splitting of adsorbed CO into adsorbed carbon and oxygen atoms on the molybdenum (110) surface already carrying 8.9 carbon atoms per square nanometer, 1.12 nm² cell by optB88-vdW//rev-vdW-DF2 (remark: not checked against measurements; the surface itself rearranges; the layer rearranges into a higher form than its reference, and a lower one may exist; the layer has a lower arrangement that the search missed; may include a further rebuilding of the surface) -> reaction energy at infinite separation of the adsorbed species -1.70 eV
amorphous SiO2 film surface with an areal OH density of 4.1/nm², reaction [C2H3O2]* + Ti(NMe2)4 → NMe2* + [C2H3O2]Ti(NMe2)3 (Ti(NMe2)4 = tetrakis(dimethylamido)titanium) at a full inhibitor layer of acetic acid (bound by AcOH + OH* → C2H3O2* + H2O; 3.4 per nm²), 1.45 nm² cell by optB88-vdW//r2SCAN+rVV10 (remark: not checked against measurements; one patch of a glass that a learned potential made; the slab has a lower form) -> adsorbed-product state energy with respect to the isolated reactants -0.51 eV